Simulation summary

α-cristobalite SiO2(101) slab with single (Q3) silanols at a coverage of 4.9 nm⁻², Si atom (in C3H11HfO3Si; bonded to O and 3 C) of the adsorbed product of the step Hf-O-H* + SiMe3(NMe2) → Hf-O-SiMe3* + HNMe2 (earlier: HfCl4 binds at O-H and loses Cl as HCl, then H2O replaces the grafted group's Cl with OH, releasing HCl (three times)), at a coverage of 0.61/nm²; HSE06 ΔSCF on r2SCAN+rVV10 geometries (remark: its lab check passed, but had no case like this; the product may have lower forms); Si 2p3/2 core-level binding energy (CLBE, from the surface's pre-adsorption vacuum level, aligned to one measured peak): 106.14 eV; Si 2p3/2 core-level shift with respect to the substrate line: -2.55 eV
Si(100)-(2×1), with one Cl on each dimer atom, surface Si atom (bonded to Cl and 2 Si, and to C of the adsorbate; 1.8 Å below the adsorbate-free surface's top heavy atom) beside reacted MeCHO (inserted into a surface Si-Si bond), coverage 0.85 per nm²; PBEsol ΔSCF on r2SCAN+rVV10 geometries (remark: other products may be lower); Si 2p3/2 core-level binding energy (CLBE, from the surface's pre-adsorption vacuum level, aligned to one measured peak): 105.75 eV; Si 2p3/2 core-level shift with respect to the substrate line: 0.74 eV